Computed values

formula	case	functional	remark	total energy referenced to 0.75 NaCl-type MgO plus 0.25 wurtzite-type ZnO [meV per formula unit]
B1-MgO/B1-ZnO (110) superlattice	3:1 cation layers per repeat, no external stress	DFT-PBEsol	not checked against measurements	46.7